DFT results

At the r2SCAN, against HSE06's band edges level, a substitutional As impurity at the Se site in Zn$_3$Ge$_2$Se$_4$S$_3$ (space group C222$_1$) shows a donor level below the CBM of 2.18 eV, a defect acceptor level above the valence band edge of 1.33 eV, a trap depth of the deepest defect level, relative to the nearest band edge of 1.33 eV, a defect emission peak energy of 0.92 eV and a classical energy barrier to non-radiative capture at the defect of 0.38 eV. At the r2SCAN level, Ti2GeSi3 (space group C2221) shows a total magnetic moment per atom of 0.00 μB/atom. According to r2SCAN, BaSc$_3$InON (space group P4/nmm) has a D$_{calc}$ of 4.91 g/cc, a cohesive energy E$_c$ of 5.12 eV per atom and a DOS at the Fermi level of 0.374 per eV per atom. At the r2SCAN level, the cobalt nickel silicide Co$_2$NiSi (space group I$\bar{4}$m2) shows an atomic volume of 10.5 A^3/atom.